Simulation summary

| Crystal | Case | Functional | Remark | Thermodynamic threshold (T = 0 K) [eV] |
|---|---|---|---|---|
| gas-phase negative ion formation via e⁻ + NbF2Cl2 → NbF2Cl⁻ + Cl | - | r2SCAN-D4//ωB97X-D3(BJ) | not checked against measurements; a ground state's spin is unsure | 2.96 |
| the gas-phase dissociative electron attachment e⁻ + YBr2(NH2) → YBr2 + NH2⁻ | - | ωB97M-V//ωB97X-D3(BJ) | not checked against measurements | 3.73 |
| gas-phase dissociative ionization e⁻ + Hf(OEt)4 → Hf(OEt)3⁺ + OEt + 2 e⁻ | - | PBE0-D3(BJ)//ωB97X-D3(BJ) | not checked against measurements; a structure keeps a stray imaginary mode | 10.66 |
| gas-phase dissociative electron attachment e⁻ + GeH2(iBu) → GeH(iBu) + H⁻ | - | PBE0-D3(BJ)//ωB97X-D3(BJ) | not checked against measurements | 1.80 |
| Ru⁺ + CO + 2e⁻ product channel in the electron ionization of gas-phase Ru(CO) | - | B2GP-PLYP-D3(BJ)//ωB97X-D3(BJ) | not checked against measurements; an atom's spin-orbit lowering may be too small | 9.32 |
| the gas-phase dissociative ionization e⁻ + WO2H → W(O)H + O⁺ + 2 e⁻ | - | B2GP-PLYP-D3(BJ)//ωB97X-D3(BJ) | not checked against measurements | 21.22 |
| H⁻ production by DEA to gas-phase SiH2(OH)2 with SiH(OH)2 as the neutral fragment | - | ωB97M-V//ωB97X-D3(BJ) | not checked against measurements | 3.28 |
| gas-phase dissociative ionization e⁻ + n-C3F7I → CF3CFCF2I + F⁺ + 2 e⁻ | parent molecule: heptafluoro-1-iodopropane | r2SCAN-D4//ωB97X-D3(BJ) | - | 22.23 |
| the gas-phase ion-pair formation e⁻ + CoH2F → CoH2⁺ (rearranged) + F⁻ + e⁻ | - | PBE0-D3(BJ)//ωB97X-D3(BJ) | not checked against measurements; a ground state's spin is unsure; a species has a lower, rearranged form | 7.20 |
| gas-phase reaction e + IrH2F → IrH2 + F⁺ + 2e | - | PBE0-D3(BJ)//ωB97X-D3(BJ) | not checked against measurements | 21.37 |
| Cl-atom loss on electron ionization of gaseous SnCl2 (products: SnCl⁺ + Cl + 2 e⁻) | - | B2GP-PLYP-D3(BJ)//ωB97X-D3(BJ) | not checked against measurements | 11.03 |
| reaction ZrH3(SH)(g) + e⁻ → ZrH3(g) + SH⁺(g) + 2e⁻ | - | ωB97M-V//ωB97X-D3(BJ) | not checked against measurements | 14.39 |